In3AlN2As2 in Cm, (010) surface, 7.3 Å film by r2SCAN → average nearest-neighbor distance ⟨d$_{NN}$⟩ 2.141 Å, geometric slab thickness excluding atomic radii 6.944 Å, minimum nearest-neighbour distance 1.818 Å
Ge$_{3}$Te$_{4}$ in R$\bar{3}$m, 2D form, 2L by r²SCAN+rVV10 → average nearest-neighbor distance ⟨d$_{NN}$⟩ 2.812 Å, z$_{max}$ − z$_{min}$ of the atomic positions 24.48 Å, mean spacing of neighbouring layers 13.87 Å
Mg2PdAu8 in C2/m, (001) surface, 18.6 Å film by r2SCAN → average nearest-neighbor distance ⟨d$_{NN}$⟩ 2.802 Å, geometric slab thickness excluding atomic radii 17.75 Å, minimum nearest-neighbour distance 2.712 Å
MgY3N, (10-10) film, about 8 Å thick ({211} on the underlying cubic axes), with Sc for the outermost Y by PBEsol → average nearest-neighbor distance ⟨d$_{NN}$⟩ 2.384 Å, z$_{max}$ − z$_{min}$ of the atomic positions 7.239 Å, nearest-neighbor distance between a substituted site and the rest of the film 1.902 Å
Ti2Ru in Cmcm, (010) surface, 19.8 Å film by r2SCAN → average nearest-neighbor distance ⟨d$_{NN}$⟩ 2.580 Å, geometric slab thickness excluding atomic radii 17.83 Å, minimum nearest-neighbour distance 2.438 Å
RbTlS in C2/m, (110) surface, 12.6 Å film by PBEsol → average nearest-neighbor distance ⟨d$_{NN}$⟩ 2.880 Å, geometric slab thickness excluding atomic radii 11.76 Å, minimum nearest-neighbour distance 2.655 Å
Sc3NiAu2 in P-3m1, (10-10) surface, 4.0 Å film by r2SCAN → average nearest-neighbor distance ⟨d$_{NN}$⟩ 2.590 Å, geometric slab thickness excluding atomic radii 2.785 Å, minimum nearest-neighbour distance 2.359 Å
V$_{5}$Al in Cmmm, (100)-oriented surface, 8.6 Å thick film by r2SCAN → average nearest-neighbor distance ⟨d$_{NN}$⟩ 2.511 Å, geometric slab thickness excluding atomic radii 6.524 Å, minimum nearest-neighbour distance 2.451 Å